Computed values

Crystal	Symmetry	Case	Theory	Remark	Result	measured
Ra2LuMoO6	Fm-3m	-	PBEsol	-	ΔH_f -2.84 eV atom⁻¹	-
Al2HfZn	P4/mmm	-	WC	-	near-Fermi-level density of states (DOS, window half-width ≈ 0.4 eV) 0.259 states/eV per atom	-
HgP2	Pna21	Cd at the Hg position, 25% Cd-doped	HISS	-	calculated largest eigenvalue gap in the neighborhood of the Fermi level 2.264 eV; calculated highest occupied to lowest unoccupied eigenvalue gap 2.264 eV	-
GaSn2Y6	P-62m	-	SevenNet-l3i5 (machine-learned potential)	-	stiffness matrix element C44 23.26 GPa; ν_VRH 0.359; v_L (polycrystal) 3.917 km/s; polycrystalline transverse sound velocity 1.834 km/s; elastic-constant Debye temperature T_D 201.5 K	-
Ba3Sn2Zn2	C2/m	Cs at the Ba position (8-fold site), 1 of 12 replaced	HSE06	doubtful: it includes the strain energy of another functional's geometry	energy of substitution 1.46 eV	-
NbIr4Al5	P4/mmm	(110) surface, 4.2 Å film	HSE06	-	E_vac − E_F 4.79 eV	-
BaCdS2(001)	Pnma	t_film = 13.8 Å	LDA	-	specific surface energy 0.69 J m⁻²	-
AgAl6Cu2Ni(11-20)	P3m1	t_film = 4.1 Å	r2SCAN	-	specific surface energy 1.21 J m⁻²	-
Ir3Ni16RhW4	P-43m	-	PBEsol	-	calculated energy gap 0.00 eV	-
MgNiSi(010)	Pnma	t_film = 9.9 Å	r2SCAN	-	specific surface energy 1.54 J m⁻²	-
PtV(110)	P4/mmm	t_film = 5.7 Å	BEEF-vdW	-	calculated energy gap 0.00 eV	-
rhombohedral lanthanum aluminium oxide	-	In at the Al position, 1 of 8 replaced	PBEsol	-	calculated largest eigenvalue gap in the neighborhood of the Fermi level 4.217 eV; calculated highest occupied to lowest unoccupied eigenvalue gap 4.217 eV	undoped LaAlO3 (perovskite, R-3c): band gap 5.6 eV
Au2Cu2Sn	I4mm	Pt substituting for Au (10-fold site), 1 in 10	N12	-	near-Fermi-level density of states (DOS, window half-width ≈ 0.4 eV) 0.313 states/eV per atom	-
CaGe2LaNi4(11-20)	P-6m2	t_film = 8.1 Å	HSEsol	doubtful: it includes the strain energy of another functional's geometry	specific surface energy 1.52 J m⁻²	-
Hg2IrMo2Ni3	I4mm	-	r2SCAN	-	ΔH_f 0.12 eV atom⁻¹	-
CaGeO8P2	C2/c	-	LDA	-	calculated largest eigenvalue gap in the neighborhood of the Fermi level 4.312 eV; calculated highest occupied to lowest unoccupied eigenvalue gap 4.312 eV	-